DFT results

According to transition-state theory on r2SCAN+rVV10 (no better than guessing on published processes), the initial uptake of bis(ethylcyclopentadienyl)ruthenium after the inhibitor butanal (100 Pa; a full layer wherever it stays) on uncovered Ru(0001) vs. AlN(0001) with fractional coverages of 0.75 for NH₂ and 0.25 for NH₃ on the outermost Al sites (under 10 Pa of precursor) (remark: this method missed its lab check on sticking probabilities; first steps on ideal surfaces, not a film's selectivity; this approach missed its lab check on selectivity; uptake on AlN is rough; uptake on Ru(0001) is rough) has a log10(R_Ru(0001)/R_AlN) for uptake at 150 °C of 24.2, a log10(R_Ru(0001)/R_AlN) for uptake at 250 °C of 19.3 and a log10(R_Ru(0001)/R_AlN) for uptake at 350 °C of 16.1.